dissociative electron attachment to gas-phase SnCl₃I yielding I⁻ and SnCl₃ / PBE0-D3(BJ)//ωB97X-D3(BJ) (remark: not checked against measurements) / thermochemical threshold energy at 0 K -0.56 eV
disordered RuO2 layer on Ru(0001), with 3.8 OH per nm² (a model of ruthenium's native oxide), reaction H2 → H* + H*, 1.57 nm² cell, gas at 10 Pa / transition-state theory on rev-vdW-DF2//r2SCAN+rVV10 (remark: r2SCAN+rVV10 missed its lab check on barriers; its electronic state is in doubt; one patch of a glass that a learned potential made; the product can fall back, so it assumes a further step that takes 1 s; with estimated vibrations) / log10 of the net rate per site in s⁻¹, ignoring competing reactions (150 °C) -5.8 / log10 of the net rate per site in s⁻¹, ignoring competing reactions (250 °C) -7.0 / log10 of the net rate per site in s⁻¹, ignoring competing reactions (350 °C) -7.8 / log10 of the net rate per site in s⁻¹, ignoring competing reactions (450 °C) -8.4
RuSi (space group No. 221), O interstitial (Oᵢ) / RPBE (remark: not checked against measurements) / formation energy relative to that of O's most stable site (extreme Ru-rich limit, where a native defect costs no energy) 1.19 eV / formation energy relative to that of O's most stable site (extreme Si-rich limit, where a native defect costs no energy) 2.43 eV / formation energy relative to that of O's most stable site (chemical potentials midway between their two extremes) 1.81 eV
gaseous InCl2(OPh), name: dichloro(phenoxo)indium / binary-encounter-Bethe (BEB) theory on Hartree-Fock orbitals with an ωB97M-V threshold (remark: not checked against measurements) / total electron-impact ionization cross section at 10 eV 0.403 Å² / total electron-impact ionization cross section at 12 eV 1.12 Å² / total electron-impact ionization cross section at 15 eV 3.13 Å² / total electron-impact ionization cross section at 20 eV 7.84 Å² / total electron-impact ionization cross section at 30 eV 14.7 Å² / total electron-impact ionization cross section at 50 eV 20.9 Å²
InGaZnO₄ (amorphous, quench rate = 270 K/ps), O atom (bonded to 2 Ga and 1 Zn at 1.83 to 2.02 Å), defect-free, quenched sample 7 / HSE06 on r2SCAN geometries (remark: such values missed their lab check; a learned potential made the glass) / quadrupole coupling C_Q of ¹⁷O 4.83 MHz
(110) surface of molybdenum carrying 3.6 Cl per nm² on the terrace, etch step *MoCl4 + *Cl → MoCl5(g) (the Mo is an adatom, and takes Cl from the terrace), 1.12 nm² cell / rev-vdW-DF2//r2SCAN+rVV10 (remark: not checked against measurements; a structure isn't fully relaxed; its electronic state is in doubt) / reaction energy (to the adsorbed product in its lowest form found) 1.06 eV
wurtzite GaN (space group No. 186), Ga-site Mn (Mn_Ga), charge -1, spin 5/2, about C3v symmetry, nucleus: N with 4 Ga at 1.95 to 1.96 Å, 3.23 Å from the atom with the most spin / PBEsol on HSE06 geometries / isotropic ¹⁴N hyperfine coupling a 0.89 MHz / axial ¹⁴N hyperfine coupling b (A∥ = a + 2b) 0.18 MHz / quadrupole coupling eQVzz/h of ¹⁴N 0.04 MHz / net spin on the atom (in its Voronoi cell) 0.011 electrons
bare Cu(111) versus methylated amorphous SiO₂ (a model of SiOCH), with 2.8 Si-CH₃ and 1.4 OH per nm², initial uptake of bis(ethylcyclopentadienyl)ruthenium after the inhibitor diethyl sulfide (100 Pa; a layer with a one-molecule gap in each cell wherever it stays), precursor at 10 Pa / transition-state theory on rev-vdW-DF2//r2SCAN+rVV10 (no better than guessing on published processes) (remark: this method missed its lab check on sticking probabilities; first steps on ideal surfaces, not a film's selectivity; one patch of a glass that a learned potential made; the limits are for a further step that takes 1 s or no time; the slab may have a lower form; this approach missed its lab check on selectivity; uptake on Cu(111) is rough; uptake on SiOCH may be too high) / lower limit of log10 of the uptake rate on Cu(111) over that on SiOCH (150 °C) 12.1 / lower limit of log10 of the uptake rate on Cu(111) over that on SiOCH (250 °C) 11.2 / lower limit of log10 of the uptake rate on Cu(111) over that on SiOCH (350 °C) 8.9 / upper limit of log10 of the uptake rate on Cu(111) over that on SiOCH (150 °C) 17.2 / upper limit of log10 of the uptake rate on Cu(111) over that on SiOCH (250 °C) 13.0 / upper limit of log10 of the uptake rate on Cu(111) over that on SiOCH (350 °C) 10.4
C15 HfNi₂ (space group No. 227), r2SCAN structure / r2SCAN + spin-orbit coupling / ballistic conductance per area (across the (001) plane) 0.430 ×10¹⁵ S/m² / ballistic conductance per area (across the (110) plane) 0.451 ×10¹⁵ S/m² / ballistic conductance per area (across the (111) plane) 0.466 ×10¹⁵ S/m²
an isolated pair of neutral N and As atoms, lowest electronic state found, head-on collision, by centre-of-mass energy / scalar-relativistic r2SCAN (remark: not checked against measurements) / distance of closest approach (at 1 eV) 1.278 Å / distance of closest approach (at 3 eV) 1.240 Å / distance of closest approach (at 10 eV) 1.149 Å / distance of closest approach (at 30 eV) 1.010 Å / distance of closest approach (at 100 eV) 0.799 Å / distance of closest approach (at 300 eV) 0.580 Å
amorphous Si4O5N2, one HCl molecule, at one cell's bottleneck, in a ring of 6 Si, 1 N and 5 O atoms, centred 1.93 Å from the nearest atom of the undisturbed glass, closest contact H to O 2.25 Å / transition-state theory on r2SCAN+rVV10 (remark: not checked against measurements; a learned potential made the glass; for the intact gas, which may also react with the glass; uncertain by an order of magnitude or more; a real film may be far more permeable) / log10 of the permeability in mol/(m s Pa) (that cell's, dilute gas, 25 °C) -55.7 / log10 of the permeability in mol/(m s Pa) (that cell's, dilute gas, 200 °C) -40.7 / log10 of the permeability in mol/(m s Pa) (that cell's, dilute gas, 400 °C) -33.0 / log10 of the permeability in mol/(m s Pa) (that cell's, dilute gas, 900 °C) -25.2
the gas-phase reaction Ti(iPr)4 → TiH(iPr)3 + propene / CCSD(T)//PBE0-D3(BJ) (remark: not checked against measurements; the saddle lies below the separated products) / activation enthalpy at 298 K (one step) 112.6 kJ/mol
gas-phase ion-pair formation e⁻ + BMe2Cl → BMeCl⁺ + CH3⁻ + e⁻ / CCSD(T)//ωB97X-D3(BJ) (remark: not checked against measurements) / thermochemical threshold energy at 0 K 11.08 eV
(2×1)-reconstructed Si(100) surface with each dimer atom capped by a single Cl, etch step (*Si)2(*SiCl)Si• + HF(g) → (*Si)2(*SiCl)SiF + H(g) (the dangling bond taking F from HF), 1.18 nm² cell / HSE06-D3(BJ)//r2SCAN+rVV10 (remark: its k-points omit Γ, so the gap may be too wide) / theoretical gap of the thin slab with its surface states (before the step) 1.48 eV / highest occupied level of the slab (before the step, relative to vacuum) -6.25 eV / lowest unoccupied level of the slab (before the step, relative to vacuum) -4.78 eV / theoretical gap of the thin slab with its surface states (after the step, with any gaseous product gone) 1.95 eV / highest occupied level of the slab (after the step, with any gaseous product gone, relative to vacuum) -6.59 eV / lowest unoccupied level of the slab (after the step, with any gaseous product gone, relative to vacuum) -4.64 eV
Os₂Al₃ (space group No. 139), 0.2 at.% excess Al / RPBE + dilute-defect thermodynamics (remark: the same calculation in r2SCAN missed its lab check on diffusion in compounds; a lower path may exist; uses lower magnetic states in which it wasn't relaxed) / effective activation energy at 300 °C of diffusion by the Os vacancy, formation plus migration (in the basal plane) 3.10 eV / effective activation energy at 300 °C of diffusion by the divacancy, formation plus migration (in the basal plane) 4.19 eV / effective activation energy at 300 °C of diffusion by the Os interstitial, formation plus migration (in the basal plane) 7.27 eV
Ir (space group No. 225), F bound to a monovacancy, vacancies in equilibrium, under 1 bar each of HF and H2, if no compound forms / r²SCAN (remark: not checked against measurements) / log10 of the solubility in F atoms per host atom (100 °C) -63.8 / log10 of the solubility in F atoms per host atom (400 °C) -36.8 / log10 of the solubility in F atoms per host atom (800 °C) -24.1
Mo single atom + V_S(top) in free-standing 1T-HfS₂ monolayer, where it lands from above, in a periodic sheet of 47 atoms / r2SCAN+rVV10 / highest filled level relative to the vacuum (on the atom's side) -5.49 eV / lowest empty level relative to the vacuum (on the atom's side) -4.66 eV
low-cristobalite SiO₂ (101) facet carrying trimethylsilyloxy groups at 2.4/nm² and OH at 2.4/nm², reacted BCl3 (split into CH3BCl2 (with CH3 from the slab, with no bond to the surface) and Cl (on Si)), coverage 0.61 per nm² / r2SCAN on r2SCAN+rVV10 geometries (remark: one of several forms of this termination; other products may be lower) / shift of the vacuum level by the adsorbate (relative to the adsorbate-free surface) 0.40 eV
bare Ru(0001) slab, surface Ru atom (bonded to 9 Ru, and to C of the adsorbate; level with the adsorbate-free surface's top heavy atom) beside intact adsorbed HCHO, coverage 0.99 per nm² / r2SCAN on r2SCAN+rVV10 geometries / Bader charge of Ru (ground state) 0.07 e / Bader charge of Ru (with the core hole, counting its charge) -0.25 e
amorphous In-Ga-Zn-O (In:Ga:Zn = 4:1:1), O atom (neighbours In at 2.02 Å (which has 5 O), In at 2.06 Å (6 O), In at 2.20 Å (6 O)), defect-free, quenched sample 1, 1 eV broadening, energy scale calibrated to ZnO's measured peak / r2SCAN with a full core hole (remark: such values missed their lab check; a learned potential made the glass) / onset of the O K-edge absorption (where the cross-section reaches 0.25 Mb) 530.99 eV / centroid of the O K-edge absorption (over 528 to 548 eV) 538.33 eV / peak energy of the O K-edge absorption (1st of 2 peaks) 532.8 eV / peak energy of the O K-edge absorption (2nd of 2 peaks) 540.0 eV
amorphous Si₃N₄ with 4.3×10¹⁴ cm⁻² NH₂ and 4.3×10¹⁴ cm⁻² NH, MoO2Cl2 adsorbed on a full inhibitor layer of acetylacetone (enol) (bound by Hacac + NH2* → C5H7O2* + NH3; 3.4 per nm²), 1.16 nm² cell, gas at 10 Pa / transition-state theory on optB88-vdW//r2SCAN+rVV10 (remark: not checked against measurements; one patch of a glass that a learned potential made; the slab has a lower form; with estimated vibrations) / log10 of the equilibrium fractional coverage by the intact molecule, ignoring reactions (400 °C) -6.7
borophosphosilicate glass with a 3:2:14 molar ratio of boron to phosphorus to silicon (model composition Si₂₈B₆P₄O₇₅), reaction B-O + H2O → B-OH + H-O of one molecule with one B-O bond, at one 1.37 Å bond picked for a low transition state, with the attacked B bonded to 3 O, and the leaving O to 1 B and 1 Si at an angle of 123° to the bond / r2SCAN on r2SCAN+rVV10 geometries (remark: barely checked against measurements; the glass is a bond-switching model; probably about 0.2 eV too low, to judge by coupled cluster on molecules) / transition-state energy (relative to the free gas and the empty glass) 0.63 eV / activation barrier (from the molecule's lowest state beside the bond) 1.14 eV
gas-phase ion-pair formation e⁻ + MnCpF → MnF⁺ + Cp⁻ + e⁻ / PBE0-D3(BJ)//ωB97X-D3(BJ) (remark: not checked against measurements) / thermochemical threshold energy at 0 K 9.50 eV
YNiGe (space group No. 62), r2SCAN structure, axes b < a < c / r²SCAN / product ρλ of resistivity and mean free path (constant mean free path, along a) 19.9 ×10⁻¹⁶ Ω m² / product ρλ of resistivity and mean free path (constant mean free path, along b) 11.0 ×10⁻¹⁶ Ω m² / product ρλ of resistivity and mean free path (constant mean free path, along c) 22.0 ×10⁻¹⁶ Ω m² / product ρλ of resistivity and mean free path (constant mean free path, from the conductivity's mean over directions) 16.1 ×10⁻¹⁶ Ω m²